First-principles data

β-gallium sesquioxide [C2/m], K_Ga center, charge -1, spin 1/2, on the Ga site with 6 O at a mean 2.00 Å, about C1 symmetry, nucleus: Ga with 6 O at 1.93 to 2.08 Å, 3.26 Å from the atom with the most spin
functional: PBEsol on HSE06 geometries
remark: this charge is never the stable one; the isotropic part lacks core polarization
isotropic ⁶⁹Ga hyperfine coupling a: -16.8 MHz
axial ⁶⁹Ga hyperfine coupling b (A∥ = a + 2b): 0.29 MHz

wurtzite gallium mononitride [P63mc], Pt_i center, charge +3, spin 1/2, about C1 symmetry, nucleus: Ga with 4 N at 1.93 to 1.98 Å, 4.32 Å from the atom with the most spin
functional: DD-PBE0 on HSE06 geometries
remark: this charge is never the stable one; the isotropic part lacks core polarization
isotropic ⁶⁹Ga hyperfine coupling a: 89.3 MHz
axial ⁶⁹Ga hyperfine coupling b (A∥ = a + 2b): 15.7 MHz

zinc-blende gallium monoarsenide, Pt_i center, charge +1, spin 1/2, about C1 symmetry, nucleus: Ga with 3 As at 2.40 to 2.57 Å and 1 Pt at 2.43 Å, 3.0 Å from the atom with the most spin
functional: r²SCAN on HSE06 geometries
remark: the isotropic part lacks core polarization; in a test radical the isotropic part was over 25% off the all-electron value
isotropic ⁶⁹Ga hyperfine coupling a: 61.1 MHz
axial ⁶⁹Ga hyperfine coupling b (A∥ = a + 2b): 5.46 MHz

cubic gallium monophosphide, Te_P-V_Ga complex, charge -1, spin 1/2, about Cs symmetry, nucleus: Ga with 4 P at 2.33 to 2.39 Å, 5.88 Å from the atom with the most spin, mean of 2 alike
functional: r²SCAN on HSE06 geometries
remark: the isotropic part lacks core polarization; in a test radical the isotropic part was over 25% off the all-electron value
isotropic ⁶⁹Ga hyperfine coupling a: 20.6 MHz
axial ⁶⁹Ga hyperfine coupling b (A∥ = a + 2b): 3.89 MHz

alpha-aluminum(III) oxide [R-3c], Ga_Al-Y_Al complex, charge +1, spin 1/2, about C1 symmetry, nucleus: Ga with 5 O at 1.84 to 2.10 Å, part of the defect, 2.44 Å from the atom with the most spin
functional: HSE
remark: the isotropic part lacks core polarization
isotropic ⁶⁹Ga hyperfine coupling a: -45.8 MHz
axial ⁶⁹Ga hyperfine coupling b (A∥ = a + 2b): 1.05 MHz

diamond cubic elemental silicon [Fd-3m], Ga_Si-Se_Si complex, charge 0, spin 1/2, about C3v symmetry, nucleus: Ga with 3 Si at 2.38 Å and 1 Se at 2.63 Å, part of the defect, 4.11 Å from the atom with the most spin
functional: DD-PBE0 on HSE06 geometries
remark: probably depends on the cell's size; the isotropic part lacks core polarization
isotropic ⁶⁹Ga hyperfine coupling a: 7.35 MHz
axial ⁶⁹Ga hyperfine coupling b (A∥ = a + 2b): 6.03 MHz

hafnium zirconate [Pc], Ga_Hf-W_Hf complex, polar orthorhombic phase, Hf and Zr in alternate (001) planes, charge -1, spin 1, about C1 symmetry, nucleus: Ga with 5 O at 1.94 to 2.09 Å, part of the defect, 3.65 Å from the atom with the most spin
functional: DD-PBE0 on HSE06 geometries
remark: the isotropic part lacks core polarization
isotropic ⁶⁹Ga hyperfine coupling a: 36.5 MHz
axial ⁶⁹Ga hyperfine coupling b (A∥ = a + 2b): 1.04 MHz